HSE06@PBE gives a neutral vacancy on the N sublattice (VN) (next to 2 Si) in rhombohedral Hf₃Si₃N₈ (R3) (supercell of 28 atoms) a calculated HOMO-LUMO gap of 0.934 eV, a net spin magnetic moment per cell of 1 Bohr magnetons and a largest local spin magnetic moment μ_spin of 0.102 Bohr magnetons.
SCAN gives P on the S site (PS) (next to 5 Pb and 1 Sn) in triclinic Pb₅SnS₃Se₃ (P1) (1-in-6 replacement) a calculated HOMO-LUMO gap of 0.000 eV.
PBEsol gives Mn substituting for Cd (next to 1 Se and 3 Te) in Cd2HgSeTe2 (P3m1) (1 in 8) (remark: doubtful: the moment doesn't fit the electron count, so bands are partly filled on this k-mesh) a calculated HOMO-LUMO gap of 0.000 eV.
PBE+D3(BJ) gives P on the S site (PS) (site 2 of 7) in trigonal WMo₃S₇Se (P3m1) (1-in-28 replacement) a calculated HOMO-LUMO gap of 0.000 eV.
r2SCAN gives Ge on the P site (GeP) (next to 1 Al and 3 Ga) in trigonal Ga₂AlP₂Sb (P3m1) (1-in-8 replacement) a calculated HOMO-LUMO gap of 0.000 eV.
HSE06+D3(BJ)-ATM predicts that a neutral vacancy on the Zr sublattice (VZr) in orthorhombic ZrRuO₄ (Cmmm) (supercell of 24 atoms) (remark: doubtful: the moment doesn't fit the electron count, so bands are partly filled on this k-mesh) has a calculated HOMO-LUMO gap of 0.000 eV, a net spin magnetic moment per cell of 1 Bohr magnetons and a largest local spin magnetic moment μ_spin of 1.521 Bohr magnetons.
PBE gives 4H-germanium (P6₃/mmc) a calculated HOMO-LUMO gap of 0.000 eV.
GFN1-xTB (tight binding) gives Si15P (F-43m) a calculated HOMO-LUMO gap of 0.000 eV.
PBEsol predicts that Br substituting for Te (site 1 of 2) in a sheet of MoSeTe (25% Br) has a calculated HOMO-LUMO gap of 0.000 eV.
LDA+U predicts that a neutral vacancy on the Rb sublattice (VRb) in tetragonal RbZn₄As₃ (P4/mmm) (supercell of 32 atoms) has a calculated HOMO-LUMO gap of 0.000 eV.
LDA predicts that a neutral vacancy on the S sublattice (VS) (next to 3 W) in hexagonal WMoS₄ (P-6m2) (biaxial ε∥ = +2.25% on (0001), 24 atoms/cell) has a calculated HOMO-LUMO gap of 0.191 eV.
LDA predicts that SC16 gallium arsenide (Pa-3) has a calculated HOMO-LUMO gap of 0.000 eV.